Calculated properties

Formula	Symmetry	Theory	Remark	Energy of mixing from VRhZn and VRhIn in the P4/nmm structure [meV/atom]
V4Rh4ZnIn3	I4mm, #107	optPBE-vdW	doubtful: the cell and its end members may not have kept one structure	6.995